crystal & space group & theory & remark & formation energy referenced to the Fm-3m phases of Ba₂MnWO₆ and Sr₂MnWO₆ [meV/atom] \\
\hline
Ba1 Mn1 O6 Sr1 W1 & F-43m, cubic & PBEsol+U+SOC & doubtful: it includes the strain energy of another functional's geometry & 3.642 \\